{"formula": "Ti4CdCu", "sg": "Pmmn", "xc": "PET-OMat-S (machine-learned potential)", "bulk modulus [GPa]": 107}
{"formula": "Hf1 N5 Ti1 Zr3", "sg": "I4mm", "xc": "PET-OMat-S (machine-learned potential)", "bulk modulus [GPa]": 241}
{"formula": "Al1 As1 Ga4 P4", "sg": "I4̄m2", "xc": "PET-OMAD-S (machine-learned potential)", "bulk modulus [GPa]": 76}
{"formula": "Ba1 O3 Ta1", "sg": "Pm3̄m", "xc": "LDA", "bulk modulus [GPa]": 210}